BEEF-vdW gives I on the Se site (I_{Se}) in NaCl-type scandium monoselenide (1 in 16) a substitutional energy of 2.25 eV.
MACE-MPA-0 (machine-learned potential) predicts that Pb on the Mg site (Pb_{Mg}) in Sr2Mg2SiGe [P4mm, tetragonal] (1 in 8) has a substitutional energy of 1.12 eV.
DFT (r2SCAN) gives Zn on the In site (Zn_{In}) in cadmium indium selenide [I4_1/amd, tetragonal] (1 in 8) a substitutional energy of 1.43 eV.
DFT (r2SCAN) predicts that Al substituting for Cu in Pt7Cu [Fm-3m] (1 in 4) (remark: doubtful) has a substitutional energy of -2.42 eV.